Crystal; System; Theory; Remark; IR intensity per cell with the field normal to the surface [km/mol]
SiO2(101) (α-cristobalite, 4.9 single silanols/nm²); band of the symmetric C-H stretch of CH3 bonded to N (5 modes per cell) at the reacting site after the step La-O-H* + Hf(NMe2)4 → La-O-Hf(NMe2)3* + HNMe2 (earlier: LaCp3 binds at O-H and loses Cp as CpH, then H2O replaces the grafted group's Cp with OH, releasing CpH (twice)), 1.6 nm² cell; PBEsol; "not checked against measurements; another conformer than in r2SCAN+rVV10; other bonds also changed, which the equation doesn't show; the product may have lower forms"; 220